First-principles data

Formula  System  Method  Remark  Core-level Zn 2p3/2 binding energy (from the vacuum level of the adsorbate-free surface, calibrated to one measured line) [eV]
hydroxylated (0001) slab of wurtzite ZnO (bridging OH: 5.6 nm⁻²)  surface Zn atom (bonded to 3 O, and to O of the adsorbate; 1.2 Å below the adsorbate-free surface's top heavy atom) beside the adsorbed product of the step O-Sn(OMe)3* + H2O → O-Sn(OH)(OMe)2* + MeOH (earlier: Sn(OMe)4 monomer binds at O-H and loses OMe as MeOH), adsorbate coverage of 0.92 per nm²  HSE06 ΔSCF on r²SCAN+rVV10 geometries  its lab check passed, but had no case like this; the slab has an unscreened polarization field; the slab's own field lowers the top's lines by roughly 0.2 eV against the substrate's; its calibration, in a metal, may not carry over; the product may have lower forms  1024.44
HfO<sub>2</sub>(-111) (monoclinic, fluorinated, F coverage 18.3 nm⁻²)  Zn atom (bonded to 2 C) of intact adsorbed ZnEt2, adsorbate coverage of 0.76 per nm²  PBEsol ΔSCF on r²SCAN+rVV10 geometries  its lab check passed, but had no case like this; the surface is metastable, as it has a lower form; its calibration, in a metal, may not carry over; a bond of the surface opens  1028.01